With HSE06-D3(BJ)//r2SCAN+rVV10 with a CCSD(T) cluster correction, we obtain for the reaction SbH3(g) → SbH2* + H* (dissociative adsorption) at the two atoms of the upper terrace's last dimer (bare Si and bare Si) on otherwise H-covered Si(001)-2×1 with rebonded SB steps (4.73 nm² cell) (remark: not checked against measurements) an adsorption energy before reaction (negative if bound) of -0.23 eV and a reaction energy (from the separated reactants to the product) of -2.62 eV.
With RPBE//r2SCAN+rVV10, we obtain for the reaction TiCl4 → TiCl3* + Cl* (dissociative adsorption) on bare Cu2O(111) (calculated in a cell of 1.24 square nanometers) (remark: not checked against measurements; includes a rearrangement of the surface; other bonds change too) an adsorption energy before reaction (negative if bound) of -1.31 eV.
Calculations on the reaction Ta-N-H* + AlCl3 → Ta-N-AlCl2* + HCl (next cycle's ligand exchange; following N-H* + TaCl5 → N-TaCl4* + HCl and then N-TaCl4* + NH3 → N-TaCl3(NH2)* + HCl and then N-TaCl3(NH2)* + NH3 → N-TaCl2(NH2)2* + HCl and then N-TaCl2(NH2)2* + NH3 → N-TaCl(NH2)3* + HCl and then N-TaCl(NH2)3* + NH3 → N-Ta(NH2)4* + HCl; the grafted Ta is bonded to one NH of the surface) on β-Si3N4(0001) with 6.0 NH2 and 6.0 NH per nm² (1.50 nm² cell) with HSE06-D3(BJ)//r2SCAN+rVV10 (remark: not checked against measurements) yield an adsorption energy before reaction (negative if bound) of -2.89 eV, a reaction energy (from the separated reactants to the separated products) of -0.83 eV, a reaction energy (from the separated reactants to the separated products, at the best site found) of -1.36 eV, a reaction energy (from the separated reactants to the adsorbed products, before desorption) of -2.65 eV and a desorption energy of the gaseous product of 1.82 eV.
Calculations on the etch step (*Ge)(*GeH)2GeBr + Br2(g) → (*GeH)2GeBr2 + *GeBr (Br2 breaking the Ge-Ge back bond) on Ge(110), with one H on each top Ge atom (1.36 nm² cell) with rev-vdW-DF2//r2SCAN+rVV10 (remark: not checked against measurements) yield an adsorption energy before reaction (negative if bound) of -0.41 eV and a reaction energy (from the separated reactants to the product) of -1.32 eV.
Calculations on the etch step *AlCl + HCl(g) → *AlCl-Cl + H (on 1 N), where Cl is shared with Al (HCl splitting its H-Cl bond; once the site has reacted with 1 HCl) on pristine AlN(10-10) (computational cell spanning 0.93 nm² in the surface plane) with r2SCAN+rVV10 (remark: not checked against measurements) yield an adsorption energy before reaction (negative if bound) of -0.96 eV.
With HSE06-D3(BJ)//r2SCAN+rVV10, we obtain for the etch step CHF3(g) → CF2 (on 1 C and 1 Si) + F (on 1 Si) + H (on 1 C) (CHF3 breaking its C-F bond) on bare 4H-SiC(11-20) (1.07 nm² cell) (remark: not checked against measurements) an adsorption energy before reaction (negative if bound) of -0.40 eV and a reaction energy (from the separated reactants to the product) of -3.08 eV.
Calculations on the etch step (*C)2(*CF)CF + HF(g) → (*C)(*CF)CF2 + *CH (HF breaking the C-C back bond) on diamond(100)-(2×1), with one F on each dimer atom (computational cell spanning 1.01 nm² in the surface plane) with RPBE//r2SCAN+rVV10 (remark: not checked against measurements) yield an adsorption energy before reaction (negative if bound) of 0.07 eV and a reaction energy (from the separated reactants to the product) of 5.53 eV.
With HSE06-D3(BJ)//r2SCAN+rVV10, we obtain for the reaction H2(g) + CH3* → H* + CH4(g) (exchange with a surface group; the molecule's H atom bonds to the surface group's C atom, and the rest of the molecule stays on the surface) at a surface Al atom on otherwise bare AlSb(110) (adjacent Sb-H group, surface supercell of 1.61 nm²) (remark: not checked against measurements) an adsorption energy before reaction (negative if bound) of -0.14 eV, a reaction energy (from the separated reactants to the separated products) of 0.12 eV, a reaction energy (from the separated reactants to the separated products, at the best site found) of -0.18 eV, a reaction energy (from the separated reactants to the adsorbed products, before desorption) of -0.15 eV and a desorption energy of the gaseous product of 0.27 eV.